Calculated properties

| Compound | System | Functional | Result |
|---|---|---|---|
| reactant complex (RC) for the ligand-exchange reaction RuF5 + TiCl4 → RuClF4 + TiCl3F in the gas phase | quartet | ωB97X-D3(BJ) | Ru–F distance (bond broken in the reaction) 1.83 angstrom; Ru–F Mayer BO (bond cleaved in the reaction) 0.84; Ti–Cl distance (bond broken in the reaction) 2.16 angstrom; Ti–Cl Mayer BO (bond cleaved in the reaction) 1.17; d(Ru–Cl) for the bond formed by the reaction 3.98 angstrom; Mayer bond order of the new Ru–Cl bond made by the reaction 0.00 |
| pre-reaction complex of the gas-phase protolysis RuClF4 + HCl → RuCl2F3 + HF | quartet | ωB97X-D3(BJ) | Ru–F distance (bond broken in the reaction) 1.85 angstrom; Ru–F Mayer BO (bond cleaved in the reaction) 0.82; H–Cl distance (bond broken in the reaction) 1.29 angstrom; H–Cl Mayer BO (bond cleaved in the reaction) 0.94; d(Ru–Cl) for the bond formed by the reaction 2.61 angstrom; Mayer bond order of the new Ru–Cl bond made by the reaction 0.41 |
| vapor-phase ligand metathesis of RuOF4 with TiCl4 giving RuOClF3 and TiCl3F | - | ωB97X-D3(BJ) | d(Ru-F) for the reacting bond of reactant 1 1.83 angstrom; MBO of the reacting Ru–F bond in reactant 1 0.83; Hirshfeld stockholder charge of the first reactant's ruthenium atom 1.00 e; Ti–Cl interatomic distance for the bond undergoing reaction in the second reactant 2.16 angstrom; MBO of the reacting Ti–Cl bond in reactant 2 1.20; Ti Hirshfeld charge (reactant 2) 0.42 e |
| pre-reaction complex of the gas-phase protolysis RuOF4 + H2O2 → RuO(OOH)F3 + HF | singlet | ωB97X-V | Ru–F distance (bond broken in the reaction) 1.87 angstrom; Ru–F Mayer BO (bond cleaved in the reaction) 0.74; H–O distance (bond broken in the reaction) 0.98 angstrom; H–O Mayer BO (bond cleaved in the reaction) 0.95; d(Ru–O) for the bond formed by the reaction 2.39 angstrom; Mayer bond order of the new Ru–O bond made by the reaction 0.36 |